Computed values

Within MACE-MPA-0 (machine-learned potential), Ca2ZrTiO6 [Amm2] is found to have a formation enthalpy of -3.27 eV/atom.